First-principles data

We ran r²SCAN+SOC on the Co-Pd-Zn compound Co2PdZn8 in Immm, no. 71 and found that its magnetocrystalline anisotropy energy per unit volume is 0.077 MJ/m³ and its magnetocrystalline energy is 0.036 meV per magnetic atom.

When CuPtF6 (copper platinum fluoride) in Cc, no. 9 is calculated with r2SCAN meta-GGA, the 1D u_rms(Cu) at 298 K is 0.091 Å, the 1D u_rms(Pt) at 298 K is 0.083 Å and the 1D u_rms(F) at 298 K is 0.114 Å.